Calculations on one Ti atom on free-standing monolayer 1H-MoS2 with one S vacancy in the upper face, at 6% biaxial tension with RPBE on r2SCAN+rVV10 geometries (remark: the same calculation in r2SCAN+rVV10 missed its lab check) yield a binding energy (at its deepest site, against the free atom, positive if bound) of 5.37 eV, an energy relative to the free atom (at the transition state for passing through) of -4.11 eV, an energy relative to an adatom on the pristine sheet (at its deepest site) of -2.69 eV and an energy relative to an adatom on the pristine sheet (at the transition state for passing through) of -1.43 eV.
Calculations on single Sr atom on S-deficient freestanding monolayer 1H-WS2, one S atom removed from the top surface with RPBE on r2SCAN+rVV10 geometries (remark: the same calculation in r2SCAN+rVV10 missed its lab check) yield a binding energy (at its deepest site, against the free atom, positive if bound) of 2.52 eV, an energy relative to the free atom (at the transition state for passing through) of 7.87 eV, an energy relative to an adatom on the pristine sheet (at its deepest site) of -2.29 eV and an energy relative to an adatom on the pristine sheet (at the transition state for passing through) of 8.10 eV.
Calculations on one Ti atom on free-standing monolayer 1H-WS2 with two neighbouring S vacancies in the upper face with HSE06+rVV10 on r2SCAN+rVV10 geometries (remark: the same calculation in r2SCAN+rVV10 missed its lab check) yield a binding energy (at its deepest site, against the free atom, positive if bound) of 4.86 eV, an energy relative to the free atom (at the transition state for passing through) of -0.78 eV, an energy relative to an adatom on the pristine sheet (at its deepest site) of -3.21 eV and an energy relative to an adatom on the pristine sheet (at the transition state for passing through) of 0.87 eV.
With r2SCAN+rVV10, we obtain for single Li atom on freestanding 1T-HfS2 monolayer with two S vacancies at nearest sites on opposite faces (remark: this method missed its lab check; a site away from the opening is lower) a binding energy (at its deepest site, against the free atom, positive if bound) of 2.77 eV, an energy relative to bulk Li (at its deepest site) of -1.15 eV and an energy relative to an adatom on the pristine sheet (at its deepest site) of 0.06 eV.
With r2SCAN+rVV10 on rev-vdW-DF2 geometries, we obtain for single Nb atom on S-deficient freestanding monolayer 1H-TaS2, one S atom removed from the top surface (remark: this method missed its lab check; noisy, as this method makes the sheet falsely magnetic) a binding energy (at its deepest site, against the free atom, positive if bound) of 5.96 eV, an energy relative to the free atom (at the transition state for passing through) of -3.45 eV, an energy relative to an adatom on the pristine sheet (at its deepest site) of -0.02 eV and an energy relative to an adatom on the pristine sheet (at the transition state for passing through) of 2.48 eV.
With rev-vdW-DF2, we obtain for single Ru atom on freestanding 1H-phase NbS2 monolayer with two S vacancies on opposite faces at nearest sites (remark: the same calculation in r2SCAN+rVV10 missed its lab check) a binding energy (at its deepest site, against the free atom, positive if bound) of 7.05 eV, an energy relative to the free atom (at the transition state for passing through) of -5.11 eV, an energy relative to bulk Ru (at its deepest site) of 0.11 eV, an energy relative to bulk Ru (at the transition state for passing through) of 2.05 eV, an energy relative to an adatom on the pristine sheet (at its deepest site) of -1.55 eV and an energy relative to an adatom on the pristine sheet (at the transition state for passing through) of 0.39 eV.
With r2SCAN+rVV10, we obtain for Pt adatom on free-standing DV-graphene (remark: this method missed its lab check) a binding energy (at its deepest site, against the free atom, positive if bound) of 7.72 eV, an energy relative to the free atom (at the transition state for passing through) of -7.58 eV, an energy relative to bulk Pt (at its deepest site) of -1.61 eV, an energy relative to bulk Pt (at the transition state for passing through) of -1.47 eV, an energy relative to an adatom on the pristine sheet (at its deepest site) of -5.97 eV and an energy relative to an adatom on the pristine sheet (at the transition state for passing through) of -5.83 eV.
With RPBE on r2SCAN+rVV10 geometries, we obtain for free-standing defect-free H-phase MoS2 monolayer with one Cu adatom, at 2% biaxial tensile strain (remark: the same calculation in r2SCAN+rVV10 missed its lab check) a binding energy (at its deepest site, against the free atom, positive if bound) of 0.82 eV and an energy relative to the free atom (at the transition state for passing through) of 2.70 eV.
Calculations on the Cu-S pair (Cu on Al's site and S off-centre on a vacant Al site) in Al [Fm-3m, No. 225] (supercell of 108 sites, pair distance 4.10 Å, ideal sites 4.88 Å apart, 2 shared host neighbours, S with 3 neighbouring Al) with r²SCAN (remark: this method missed its lab check on indium's pairs in Cu and Ag; may include binding to the vacancy beside S; may not be converged with the k-mesh) yield a binding energy (positive if they attract) of 0.017 eV.
Calculations on Zn single atom on pristine 1H-phase MoSe2 monolayer, free-standing with rev-vdW-DF2 on r2SCAN+rVV10 geometries (remark: the same calculation in r2SCAN+rVV10 missed its lab check) yield a binding energy (at its deepest site, against the free atom, positive if bound) of 0.15 eV and an energy relative to the free atom (at the transition state for passing through) of 3.63 eV.
Calculations on the Zr-N pair (Zr on Cu's site and interstitial N) in Cu [Fm-3m, No. 225] (separated by 4.11 Å, 1 host atom adjacent to both, 6 Cu around N, 108-site supercell) with PBEsol on rescaled r2SCAN geometries (remark: not checked against measurements; may not be converged with the k-mesh) yield a binding energy (positive if they attract) of 0.006 eV.
Calculations on the C-C pair (interstitial C) in Rh [Fm-3m, No. 225] (pair at 4.67 Å in a cell of 108 lattice sites, no bridging host atoms, 6 Rh in the first shell of each C) with r²SCAN (remark: not checked against measurements) yield a binding energy (positive if they attract) of -0.029 eV.
With rev-vdW-DF2 on r2SCAN+rVV10 geometries, we obtain for Sc single atom on suspended monolayer h-BN with a single V_B defect (remark: the same calculation in r2SCAN+rVV10 missed its lab check) a binding energy (at its deepest site, against the free atom, positive if bound) of 11.74 eV, an energy relative to the free atom (at the transition state for passing through) of -9.57 eV, an energy relative to an adatom on the pristine sheet (at its deepest site) of -11.21 eV and an energy relative to an adatom on the pristine sheet (at the transition state for passing through) of -9.03 eV.
Calculations on one Pd atom on free-standing monolayer 1H-WSe2 with two neighbouring empty Se columns with HSE06+rVV10 on r2SCAN+rVV10 geometries (remark: the same calculation in r2SCAN+rVV10 missed its lab check) yield a binding energy (at its deepest site, against the free atom, positive if bound) of 4.06 eV, an energy relative to the free atom (at the transition state for passing through) of -2.66 eV, an energy relative to an adatom on the pristine sheet (at its deepest site) of -2.17 eV and an energy relative to an adatom on the pristine sheet (at the transition state for passing through) of -0.77 eV.
With r2SCAN+rVV10, we obtain for In single atom on defective free-standing 1H-MoS2 monolayer with a four-atom vacancy (1 Mo + 3 neighbouring S) cut from the upper side (remark: this method missed its lab check) a binding energy (at its deepest site, against the free atom, positive if bound) of 2.65 eV, an energy relative to the free atom (at the transition state for passing through) of -2.08 eV, an energy relative to bulk In (at its deepest site) of -0.01 eV, an energy relative to bulk In (at the transition state for passing through) of 0.56 eV, an energy relative to an adatom on the pristine sheet (at its deepest site) of -1.25 eV and an energy relative to an adatom on the pristine sheet (at the transition state for passing through) of -0.68 eV.
With rev-vdW-DF2 on r2SCAN+rVV10 geometries, we obtain for one Ni atom on free-standing monolayer 1H-MoS2 with two S vacancies, one in each face and as close as they can be (remark: the same calculation in r2SCAN+rVV10 missed its lab check) a binding energy (at its deepest site, against the free atom, positive if bound) of 4.17 eV and an energy relative to an adatom on the pristine sheet (at its deepest site) of -0.75 eV.
With RPBE on rescaled r2SCAN geometries, we obtain for the O-O pair (O off-centre on a vacant Ir site) in Ir [Fm-3m, No. 225] (108-site supercell, 2.29 Å apart, on lattice sites 2.72 Å apart, sharing no host neighbours, one O beside 2 Ir, one O beside 3 Ir) (remark: the same calculation in r2SCAN missed its lab check on indium's pairs in Cu and Ag; may include binding to the vacancy beside O; the interaction reaches far, so further shells and periodic images may matter) a binding energy (positive if they attract) of 0.756 eV.
Calculations on one Zn atom on free-standing graphene with a divacancy whose 4 rim atoms are replaced by N and O in turn with r2SCAN+rVV10 (remark: this method missed its lab check) yield a binding energy (at its deepest site, against the free atom, positive if bound) of 1.23 eV, an energy relative to the free atom (at the transition state for passing through) of -0.71 eV, an energy relative to bulk Zn (at its deepest site) of 0.46 eV, an energy relative to bulk Zn (at the transition state for passing through) of 0.97 eV, an energy relative to an adatom on the pristine sheet (at its deepest site) of -1.08 eV and an energy relative to an adatom on the pristine sheet (at the transition state for passing through) of -0.57 eV.
Calculations on one Sn atom on suspended single-layer 1H-MoS2 with one O substituting for S on the upper side with HSE06+rVV10 on r2SCAN+rVV10 geometries (remark: the same calculation in r2SCAN+rVV10 missed its lab check) yield a binding energy (at its deepest site, against the free atom, positive if bound) of 1.32 eV, an energy relative to the free atom (at the transition state for passing through) of 3.98 eV, an energy relative to an adatom on the pristine sheet (at its deepest site) of -0.17 eV and an energy relative to an adatom on the pristine sheet (at the transition state for passing through) of 5.13 eV.
With r²SCAN, we obtain for the Al-F pair (Al on Mo's site and F off-centre on a vacant Mo site) in Mo [Im-3m, No. 229] (supercell of 108 sites, pair distance 2.45 Å, ideal sites 2.73 Å apart, 1 shared host neighbour, F with 4 neighbouring Mo) (remark: this method missed its lab check on indium's pairs in Cu and Ag; may include binding to the vacancy beside F) a binding energy (positive if they attract) of 0.236 eV.
With r2SCAN+rVV10, we obtain for one W atom on a free-standing h-BN sheet, one layer thick, with a 21.8° grain boundary built from 5-7 dislocation cores with B-B bonds (remark: this method missed its lab check) a binding energy (at its deepest site, against the free atom, positive if bound) of 0.96 eV, an energy relative to the free atom (at the transition state for passing through) of 0.68 eV, an energy relative to bulk W (at its deepest site) of 7.40 eV, an energy relative to bulk W (at the transition state for passing through) of 9.04 eV, an energy relative to an adatom on the pristine sheet (at its deepest site) of -0.62 eV and an energy relative to an adatom on the pristine sheet (at the transition state for passing through) of 1.03 eV.
With rev-vdW-DF2 on r2SCAN+rVV10 geometries, we obtain for one Li atom on suspended single-layer 1H-MoS2 with one O substituting for S on the upper side (remark: the same calculation in r2SCAN+rVV10 missed its lab check) a binding energy (at its deepest site, against the free atom, positive if bound) of 2.15 eV, an energy relative to the free atom (at the transition state for passing through) of 2.97 eV, an energy relative to an adatom on the pristine sheet (at its deepest site) of -0.43 eV and an energy relative to an adatom on the pristine sheet (at the transition state for passing through) of 4.69 eV.
With RPBE on r2SCAN+rVV10 geometries, we obtain for one Ni atom on free-standing monolayer h-BN with a six-atom hole (one ring) whose 6 rim atoms each carry one H (remark: the same calculation in r2SCAN+rVV10 missed its lab check; the atom pulls one of the sheet's from its place) a binding energy (at its deepest site, against the free atom, positive if bound) of 1.16 eV, an energy relative to the free atom (at the transition state for passing through) of -0.64 eV, an energy relative to an adatom on the pristine sheet (at its deepest site) of -0.73 eV and an energy relative to an adatom on the pristine sheet (at the transition state for passing through) of -0.21 eV.
With rev-vdW-DF2 on r2SCAN+rVV10 geometries, we obtain for single Ga atom on freestanding pristine graphene (remark: the same calculation in r2SCAN+rVV10 missed its lab check; may not be converged) a binding energy (at its deepest site, against the free atom, positive if bound) of 1.02 eV and an energy relative to the free atom (at the transition state for passing through) of 8.76 eV.